Computed values

formula & symmetry & method & remark & result \\
\hline
MgAu2O4 & I41/a & B3LYP & - & E$_{form}$ -0.87 eV atom⁻¹ \\
CsSm$_5$Te$_8$ & C2/m, monoclinic & HSE06 & without spin-orbit coupling & minimum vertical separation between the two lowest conduction bands near the CBM (HSE06, up to 5 eV) 0.31 eV \\